{"formula": "ferroelectric orthorhombic zirconium oxide (100) surface", "case": "10.5 Å film", "xc": "HSE06@PBE", "E_vac − E_CBM [eV]": 3.07, "experimental value": "ZrO2 (phase not stated): electron affinity = 2.5 eV"}
{"formula": "ordered InSe0.75S0.25", "sg": "Cm, no. 8", "case": "atomically thin sheet, 1 layer", "xc": "HSE06@PBE", "remark": "doubtful", "E_vac − E_CBM [eV]": 4.05}
{"formula": "monoclinic hafnium dioxide (010) surface", "case": "7.8 Å film", "xc": "PBE", "E_vac − E_CBM [eV]": 1.89, "experimental value": "HfO2 (phase not stated): electron affinity = 2.7 eV"}
{"formula": "Cd3SSe2", "sg": "P-3m1", "case": "(11-20) surface, 7.9 Å film", "xc": "RPBE", "E_vac − E_CBM [eV]": 4.38}
{"formula": "low quartz (silicon dioxide)", "case": "(0001) slab, 9.1 Å film", "xc": "HSE06@PBE", "E_vac − E_CBM [eV]": 4.12, "experimental value": "SiO2 (phase not stated): electron affinity = 0.9 eV"}
{"formula": "2H-WSSe", "case": "atomically thin sheet, 1 layer", "xc": "HSE06@PBE", "remark": "doubtful", "E_vac − E_CBM [eV]": 3.66}
{"formula": "lithium gallium sulfide (LiGaS2)", "case": "(11-20)-oriented slab, about 8 Å thick (on the ordered crystal's own axes), with Te for the outermost S", "xc": "r2SCAN+rVV10", "E_vac − E_CBM [eV]": 3.97}
{"formula": "Pb2SnS2Se (11-20) surface", "sg": "P3m1, no. 156", "case": "8.5 Å film", "xc": "HSEsol", "E_vac − E_CBM [eV]": 3.29}
{"formula": "Al2SeS", "sg": "P-3m1", "case": "sheet, 2 layers", "xc": "r²SCAN", "E_vac − E_CBM [eV]": 4.07}
{"formula": "BaAl2Te4 (100) surface", "sg": "I422, no. 97", "case": "16.9 Å film", "xc": "HSE06", "E_vac − E_CBM [eV]": 3.45}
{"formula": "alpha-trilithium nitride (10-10) surface", "case": "15.6 Å film", "xc": "PBE", "E_vac − E_CBM [eV]": 1.83}
{"formula": "Ga2O3", "case": "(100) film, about 12 Å thick, with In for the outermost Ga", "xc": "RPBE", "E_vac − E_CBM [eV]": 4.49}